With PBEsol, we obtain for Ni7Zn3 [C2/m] (spins antiparallel between neighbouring (010) planes) (remark: doubtful: a label or description may not fit the structure that was computed) a volume of 11.0 A^3/atom.